Calculated properties

r2SCAN meta-GGA predicts that V6NiSi (space group Pm-3) has a density of 6.40 g/cm³, an energy above competing phases of 26 meV/atom and a states at Fermi level of 1.12 per eV per atom.
r2SCAN+rVV10 predicts that RbB4N4 (space group P-6m2) has a contrast of the reflectance between polarisations at 1550 nm of 36 points.
r2SCAN meta-GGA gives chalcopyrite BeSiN2 (space group I-42d) an energy of formation of -1.40 eV per atom.
r2SCAN meta-GGA predicts that In1 K1 Na1 O4 Sc1 (space group R3m, No. 160) has a net moment of 0.00 μB per atom.
r2SCAN meta-GGA gives B2 Ca1 O4 (space group Pbcn, No. 60) (remark: without LO-TO splitting) a top optical phonon of 1604 cm⁻¹.
r2SCAN+rVV10 predicts that Pd1 S2 (space group P2_1/c, No. 14) has a shear modulus of 25 GPa and a Young's modulus of 63 GPa.
r2SCAN meta-GGA gives CaBe2N2 (space group I4/mcm) an energy of formation of -1.27 eV per atom.
r2SCAN meta-GGA predicts that the (2 1 1) surface of Al1 B6 Li1 Y1 (space group Pmma, No. 51) has a work function of 3.83 eV.